Computed values

orthorhombic Ti2NbVSi3Pd [Pmmm], superlattice with 2/2 periodicity / PBEsol / mean interatomic distance between niobium and its 12 nearest neighbouring atoms 2.753 Å